Calculated properties

Task: estimate the r²SCAN result for Hf$_2$Mo in P4/mmm, No. 123.
Answer: N(E) within ~0.2 eV of E$_F$ 1.402 states/eV per atom, direction-averaged Drude plasma frequency 5.021 eV, Drude plasma frequency for light polarized in the basal plane 5.571 eV, intraband plasma energy for polarisation parallel to the c axis 3.680 eV, directionally averaged resistivity–mean free path product 7.735 10⁻¹⁶ Ω m² and (ρλ)_ab 6.098 10⁻¹⁶ Ω m²

Task: estimate the GGA-PBEsol result for MgSe$_4$Sr in I222, No. 23.
Answer: S-wave velocity of the polycrystalline material 2.205 km s⁻¹ and Debye temperature (elastic) 250.7 K

Q: What does r²SCAN give for Zn6SeSTe4 in No. 23 (remark: without LO-TO splitting)?
A: The highest Γ-point phonon frequency is 263 cm-1.

Q: What does GGA-PBEsol give for AgW$_3$ in Immm, No. 71?
A: The formation energy is 0.54 eV/atom.